Q: What does r2SCAN+D4 give for a sheet of CdCl2 (space group R-3m) (1 layer)?
A: The conduction band minimum below the vacuum level is 3.69 eV.

Q: What does PBEsol give for the (010) surface plane of ordered GaP<sub>0.5</sub>As<sub>0.25</sub>Sb<sub>0.25</sub> (space group Cm, #8) (10.0 Å thin film)?
A: The conduction band minimum below the vacuum level is 4.32 eV.